First-principles data

Hf-for-In substitution in the near-interface region of an a-Al2O3/bixbyite In2O3(001) stack, 3.7 Å into the bixbyite In2O3 from interface 1 | HSE06 (remark: one site in one model; shallow levels aren't counted) | stable charge across the gap of bixbyite In2O3: 1 e